{"compound": "gas-phase reaction SOCl2 → SOCl + Cl", "method": "PBE0-D3(BJ)", "S-Cl internuclear distance to the outgoing ligand in the undissociated reactant [angstrom]": 2.072, "Wiberg-Mayer bond order to the leaving group (total)": 0.77, "relaxed force constant of the cleaved bond, before cleavage [N/m]": 196, "Bader charge of the leaving ligand in the reactant [e]": -0.27, "D_e (frozen fragment geometries) [kJ/mol]": 225}